Simulation summary

Within r2SCAN+rVV10, NiPo2 (P-3m1) is found to have an electric field gradient Vzz at Ni of 1.01 ×10²¹ V/m², a η of the EFG at Ni of 0.00, a magnitude of CQ(Ni) of 3.95 MHz, a maximum nickel nuclear quadrupole resonance (NQR) frequency of 1.98 MHz, an electric field gradient Vzz at Po of 23.2 ×10²¹ V/m² and a η of the EFG at Po of 0.00.